Computed values

According to HSE, ScNiRh2B2 [Cccm, No. 66] has a DOS within ~0.4 eV of EF of 0.269 states/eV per atom, a G_VRH of 124.4 GPa, a Hill-averaged Young's modulus of 317.1 GPa, a Γ-point frequency of the computational cell's topmost phonon branch of 780.4 cm^-1, an isotropic Poisson ratio (VRH) of 0.274 and an aggregate compressional wave velocity VP of 7.165 km s⁻¹. According to LDA, ordered MoS0.4Se1.2Te0.4 [P3m1, No. 156] (in the Hf5S2Se6Te2 lattice) has a DOS within ~0.4 eV of EF of 1.157 states/eV per atom, a spin polarisation of the electronic states near the Fermi level of 2.00 % and a largest single-site spin moment (m_max) of 0.969 μB. According to r2SCAN+D3(BJ)-ATM, NaLi2S9 [Imm2, No. 44] has a DOS within ~0.4 eV of EF of 0.173 states/eV per atom. At the HSE level, LaGdY2Bi2 [C2/m, No. 12] shows a DOS within ~0.4 eV of EF of 0.608 states/eV per atom, a spin polarisation of the electronic states near the Fermi level of 2.72 %, a largest single-site spin moment (m_max) of 7.727 μB and an excess enthalpy over a mechanical mixture of I4/mmm LaYBi and I4/mmm GdYBi of 17.84 meV per atom. At the AM05 level, Y3ScAg6 [Amm2, No. 38] shows a DOS within ~0.4 eV of EF of 0.696 states/eV per atom. According to GGA-PBEsol, Y6C3SeS2 [C2/m] has a DOS within ~0.4 eV of EF of 0.174 states/eV per atom, a G_VRH of 77.04 GPa, a Hill-averaged Young's modulus of 187.0 GPa, a Γ-point frequency of the computational cell's topmost phonon branch of 465.6 cm^-1, an excess enthalpy over a mechanical mixture of R-3m Y2CS and R-3m Y2CSe of 5.231 meV per atom and an isotropic Poisson ratio (VRH) of 0.213. At the r²SCAN level, Ca3Pb6BiSb2 [C2/m] shows a DOS within ~0.4 eV of EF of 0.485 states/eV per atom, a G_VRH of 13.19 GPa, a Hill-averaged Young's modulus of 35.87 GPa, an isotropic Poisson ratio (VRH) of 0.360, an aggregate compressional wave velocity VP of 2.674 km s⁻¹ and a transverse sound velocity vt of the polycrystalline aggregate of 1.249 km s⁻¹. At the WC level, HfMoTiN3 [P-3m1, No. 164] shows a DOS within ~0.4 eV of EF of 0.501 states/eV per atom. At the GAM level, CdSnBiSb [Cm, No. 8] shows a DOS within ~0.4 eV of EF of 0.414 states/eV per atom. According to GGA-PBEsol, ordered Fe2Sb0.5As0.5 [Imma, No. 74] has a DOS within ~0.4 eV of EF of 0.971 states/eV per atom, a spin polarisation of the electronic states near the Fermi level of -24.00 % and a largest single-site spin moment (m_max) of 2.535 μB. According to OFR2, MnIn [Pm-3m, No. 221] (remark: not the ground state) has a DOS within ~0.4 eV of EF of 0.880 states/eV per atom and a largest single-site spin moment (m_max) of 3.599 μB. At the GGA-PBEsol level, TiNb3Cu2Al6 [R3m, No. 160] shows a DOS within ~0.4 eV of EF of 0.524 states/eV per atom, a Γ-point frequency of the computational cell's topmost phonon branch of 542.2 cm^-1 and an excess enthalpy over a mechanical mixture of R-3m Nb2CuAl3 and R-3m Ti2CuAl3 of 3.214 meV per atom. At the LDA level, Zr3C [C2/m, No. 12] shows a DOS within ~0.4 eV of EF of 0.884 states/eV per atom. According to GGA-PBEsol, Ga4BiSb3 [P-43m, No. 215] has a DOS within ~0.4 eV of EF of 0.058 states/eV per atom, a Γ-point frequency of the computational cell's topmost phonon branch of 211.6 cm^-1 and an excess enthalpy over a mechanical mixture of F-43m GaSb and F-43m GaBi of 5.386 meV per atom. According to HSE, AlAu [P-6m2] (3 + 3 superlattice) has a DOS within ~0.4 eV of EF of 0.343 states/eV per atom. At the GGA-PBEsol level, ZrTi2C [C2/m, No. 12] shows a DOS within ~0.4 eV of EF of 0.936 states/eV per atom and a Γ-point frequency of the computational cell's topmost phonon branch of 644.9 cm^-1.